1. monoclinic ZrO2 (P21/c), Ru on Zr's site, net spin 1 μB at charge -3 and 0 μB at charge -4, in a metastable form at charge -4: HISS (remark: one charge is never the lowest (negative U); it has rearranged away from the named sites) mass-weighted displacement ΔQ between the charge states (-3/-4) 3.37 amu^½ Å, largest displacement of an atom between the charge states (-3/-4) 0.30 Å